First-principles data

AgHg2InS4 (space group Cm), Cd on In's site by r²SCAN+rVV10, against HSE06's band edges -> energy of the defect's acceptor level (E_VBM = 0) 0.07 eV, deepest defect level measured from the nearest band edge 0.07 eV
Ca2MnF6 (space group P-3m1) by r²SCAN+U -> degree of cancellation of the positive thermal expansivity contribution by negative-γ phonon modes at T = 300 K (Hubbard-corrected r2SCAN) 0.00 %
FeSn3Ge8Te12 (space group P1) by r²SCAN+rVV10 -> net magnetic moment μ 0.00 Bohr magnetons per atom
Pd7Au5 (space group C2/m), nitrogen interstitial (N_i) by DFT (r2SCAN) -> binding energy for single-N insertion -1.64 eV, lattice volume expansion due to a single nitrogen interstitial 11.0 Å³, net cell magnetic moment change ΔM for one added N atom 0.00 Bohr magnetons